Calculated properties

r²SCAN gives an O atom (bonded to 2 Ga and 1 Zn; 3.94 Å from the defect) at an O vacancy (charge 0; the missing O was bonded to 3 In; nearest metals In at 1.7 Å, In at 1.9 Å, In at 2.0 Å, Zn at 3.1 Å and Zn at 3.4 Å) in amorphous InGaZnO$_{4}$ with a low mass density of 4.75 g cm⁻³ (remark: such values missed their lab check; a learned potential made the glass) an electric quadrupole coupling constant C_Q of the O-17 nucleus of 4.97 MHz and an asymmetry parameter of the nuclear quadrupole interaction of 0.42.

RPBE + transition-state theory with a kT/h prefactor gives a Si dangling bond (backed by three Si, a model of the Pb1 centre) near the interface of SiO2 on Si(001) (0.6 Å into the Si from interface 2, total charge 0, reaction: Si• + H2 → Si-H + H) (remark: one path at one site in one model; the same calculation in HSE06 missed its lab check) a log10 of the ZPE-corrected forward rate constant in s⁻¹ at 125 °C of 0.3 and a log10 of the ZPE-corrected forward rate constant in s⁻¹ at 400 °C of 5.7.